Calculated properties

| formula | system | theory | remark | theoretical electronic band gap [eV] |
|---|---|---|---|---|
| Bi1 In2 Sb1 Te6 | nanosheet, -2% uniaxial strain along the shortest lattice vector | HSEsol | doubtful: the step to a band edge, which was taken from another method's bands, may not hold here | 0.47 |